compound  symmetry  system  functional  remark  result
silicon carbide (SiC)  No. 216  B on Si's site at the intrinsic stacking fault on (111), charge state -1  r2SCAN (VASP)  -  boron Bader net charge at the nearest site to the fault plane 1.8 e; minimum B–C separation for the site nearest the fault plane 1.768 Å; off-center displacement of B at the site closest to the fault plane 0.01 Å; Bader charge on B in the bulk-like region far from the fault 1.8 e; shortest B–C bond length far from the fault 1.768 Å; off-center displacement of B far from the fault 0.00 Å
wurtzite gallium nitride  No. 186  complex of a B substitutional on Ga and a F substitutional on N, charge +2, atom: B with 3 N at 1.52 to 1.53 Å, part of the defect  r2SCAN meta-GGA  -  net Bader charge on B in the ground state 2.20 e
silicon (Si)  No. 227  B on Si's site at the extrinsic stacking fault on (111), charge state -1  r2SCAN (VASP)  -  boron Bader net charge at the nearest site to the fault plane -1.2 e; minimum B–Si separation for the site nearest the fault plane 2.082 Å; off-center displacement of B at the site closest to the fault plane 0.00 Å; Bader charge on B in the bulk-like region far from the fault -1.2 e; shortest B–Si bond length far from the fault 2.084 Å; off-center displacement of B far from the fault 0.00 Å
aluminum (Al)  No. 225  interstitial B at the intrinsic stacking fault on (111)  r2SCAN (VASP)  -  Bader charge of B at the lowest-energy site in the fault -3.5 e; minimum B–Al separation for the most stable site within the fault 2.119 Å; Bader charge on B in the bulk-like region far from the fault -3.6 e; shortest B–Al bond length far from the fault 2.124 Å; relaxation volume far from the fault 10.4 Å³
bare RuAl(110)  -  B atom (in B2H4; bonded to 3 H and B, and to Ru of the surface) of reacted B2H6 (split into B2H4 (on Ru) and 2 × H (on Ru)), coverage 1.00 per nm²  r2SCAN on r2SCAN+rVV10 geometries  other products may be lower  net Bader charge of the boron atom in the ground state 1.48 e; q$_{Bader}$(B) with the core hole (hole charge included) -0.43 e; increase in the adsorbate's Bader electron population with the core hole (an overestimate of the charge transfer) 0.86
GaAs  F-43m  B on Ga's site at the coherent twin boundary on (111), a rotation twin, charge 0  r2SCAN (VASP)  -  boron Bader net charge at the nearest site to the fault plane 0.2 e; minimum B–As separation for the site nearest the fault plane 2.170 Å; off-center displacement of B at the site closest to the fault plane 0.01 Å; Bader charge on B in the bulk-like region far from the fault 0.2 e; shortest B–As bond length far from the fault 2.168 Å; off-center displacement of B far from the fault 0.00 Å
rhodium (Rh)  No. 225  interstitial B at the coherent twin boundary on (111)  r2SCAN meta-GGA  -  Bader charge of B at the lowest-energy site in the fault 0.30 e; nearest-neighbour distance of B at the lowest-energy site in the fault 2.011 Å; Bader charge on B in the bulk-like region far from the fault 0.31 e; shortest bond length of B in the bulk-like region away from the fault 2.028 Å; relaxation volume far from the fault 8.8 Å³
cubic boron nitride  -  native N interstitial, charge -1, atom: B with 4 N at 1.39 to 1.63 Å, 1.4 Å from the defect  r2SCAN meta-GGA  -  net Bader charge on B in the ground state 2.21 e; B Bader charge variation ΔQ with respect to the perfect lattice 0.02 e
surface of dried amorphous SiO$_2$, with exposed Si atoms under strain and 1.4 free OH per square nanometre  -  B atom (bonded to 3 F, and to O of the surface) of intact adsorbed BF3, at a coverage of 0.69/nm²  r2SCAN on r2SCAN+rVV10 geometries  one small patch, and a learned potential made the glass; the surface is metastable, as it has a lower form; at best metastable, as a reacted form is lower  net Bader charge of the boron atom in the ground state 2.46 e; q$_{Bader}$(B) with the core hole (hole charge included) 2.33 e; increase in the adsorbate's Bader electron population with the core hole (an overestimate of the charge transfer) 0.40
ruthenium (Ru)  No. 194  B trapped at a vacancy, B coordinated by 8 Ru  r2SCAN meta-GGA  -  B Bader charge -0.13 e; boron atomic volume V from Bader partitioning 9.2 Å³
ruthenium monosilicide (RuSi)  No. 221  B trapped at a vacancy of Si, B coordinated by 4 Ru and 1 Si  r2SCAN meta-GGA  -  B Bader charge -0.15 e; boron atomic volume V from Bader partitioning 8.3 Å³
CuAl2  I4/mcm  B trapped at a vacancy of Al, B next to 4 Al and 4 Cu  r2SCAN meta-GGA  -  B Bader charge -1.97 e; boron atomic volume V from Bader partitioning 17.8 Å³
iridium (Ir)  No. 225  B at an interstitial site, most stable position, B coordination: 6 Ir  r2SCAN meta-GGA  -  B Bader charge 0.38 e; boron atomic volume V from Bader partitioning 4.6 Å³
carbon (C)  No. 227  B on C's site at the intrinsic stacking fault on (111), charge state -1  r2SCAN (VASP)  -  boron Bader net charge at the nearest site to the fault plane 2.0 e; minimum B–C separation for the site nearest the fault plane 1.584 Å; off-center displacement of B at the site closest to the fault plane 0.00 Å; Bader charge on B in the bulk-like region far from the fault 2.0 e; shortest B–C bond length far from the fault 1.579 Å; off-center displacement of B far from the fault 0.00 Å
sinoite (disilicon dinitride oxide)  -  complex of a B substitutional on Si and O on the N site, charge 0, atom: B with 1 O at 1.38 Å and 2 N at 1.47 to 1.50 Å, part of the defect  r2SCAN meta-GGA  -  net Bader charge on B in the ground state 2.29 e
titanium carbide (TiC)  No. 225  B trapped at a vacancy of C, B coordinated by 6 Ti  r2SCAN meta-GGA  -  B Bader charge -1.43 e; boron atomic volume V from Bader partitioning 12.8 Å³
nickel monosilicide (NiSi)  No. 62  B trapped at a vacancy of Ni, B coordinated by 4 Si and 1 Ni  r2SCAN meta-GGA  -  B Bader charge -1.74 e; boron atomic volume V from Bader partitioning 13.2 Å³
(0001) surface of β-Si$_3$N$_4$ with NH$_2$ and NH coverages of 6.0 and 6.0 nm⁻²  -  B atom (in BCl2; bonded to 2 Cl, and to N of the surface) of the adsorbed product of the step N-H* + BCl3 → N-BCl2* + HCl, at a coverage of 0.67/nm²  r2SCAN on r2SCAN+rVV10 geometries  the product may have lower forms; less sure, as electrons probably drifted into a level that the hole pulls down  q$_{Bader}$(B) with the core hole (hole charge included) 0.97 e; increase in the adsorbate's Bader electron population with the core hole (an overestimate of the charge transfer) 0.82
cobalt (Co)  No. 225  B trapped at a vacancy, FM order, CN(B–Co) = 12  RPBE  -  B Bader charge -0.41 e; boron atomic volume V from Bader partitioning 10.0 Å³; atomic magnetic moment of boron 0.10 μ_B; net magnetic moment change vs. the perfect lattice -3.2 μ_B
an extra B atom in amorphous Ta2N  -  in one cell, at the most stable site, with nearby atoms Ta 2.24, Ta 2.25, Ta 2.27, Ta 2.42, Ta 2.43, Ta 2.51, Ta 2.78 Å away  r2SCAN meta-GGA  a learned potential made the glass  net Bader charge of the boron atom -1.59 e; rough estimate of the partial volume of boron 5.4 Å³; max. host atom displacement (Ta moves most) 0.20 Å
gaseous diborane (B2H6)  -  B atom (bonded to 4 H and B; one of 2 alike), free molecule  r2SCAN on r2SCAN+rVV10 geometries  -  net Bader charge of the boron atom in the ground state 1.85 e; q$_{Bader}$(B) with the core hole (hole charge included) -0.02 e
clean C54 TiSi$_2$(001) surface  -  B atom (in B2H6; bonded to 4 H, and to Ti of the surface) of reacted B2H6 (rearranged), at a coverage of 0.64/nm²  r2SCAN on r2SCAN+rVV10 geometries  the thin slab distorts; the surface is metastable, as it has a lower form; other products may be lower  net Bader charge of the boron atom in the ground state 1.72 e; q$_{Bader}$(B) with the core hole (hole charge included) -0.14 e; increase in the adsorbate's Bader electron population with the core hole (an overestimate of the charge transfer) 0.54
pristine Cu(111)  -  B atom (bonded to 3 Cl, and to 3 Cu of the surface) of intact adsorbed BCl3, at a coverage of 1.14/nm²  r2SCAN on r2SCAN+rVV10 geometries  -  net Bader charge of the boron atom in the ground state 1.38 e; q$_{Bader}$(B) with the core hole (hole charge included) 0.16 e; increase in the adsorbate's Bader electron population with the core hole (an overestimate of the charge transfer) 0.94
TiSi  Pnma  B migration by the interstitial mechanism, at the highest saddle for diffusion along [010], B next to 2 Ti and 2 Si  r2SCAN meta-GGA  -  B Bader charge -1.65 e; boron atomic volume V from Bader partitioning 13.0 Å³